Q: What does GGA-PBE give for ScCo2B2 (#139)?
A: The formation energy from the elements is -0.62 eV/atom.

Task: estimate the r²SCAN result for zabuyelite (Li2CO3) (C2/c).
Answer: ρ 2.12 g/cm^3, decomposition energy (negative if stable) -230 meV/atom and atomisation energy per atom 5.24 eV/atom
Experiment gives it a density of 2.11 g/cm³ (273 K).

Q: What does r²SCAN give for Cu2Mg3Ni2O8 (#2)?
A: The E(lowest non-FM order) − E(FM) is -10 meV per magnetic atom.

Q: What does r2SCAN+U give for MnOF2 (#127)?
A: The cell volume per atom is 12.8 Å³/atom.